Computed values

## Ba4Sr2ZrO8 in I4/mmm
DFT-LDA results
remark: doubtful: it includes the strain energy of another functional's geometry
energy of mixing from Sr6ZrO8 and Ba6ZrO8 in the Fm-3m structure: 29.82 meV/atom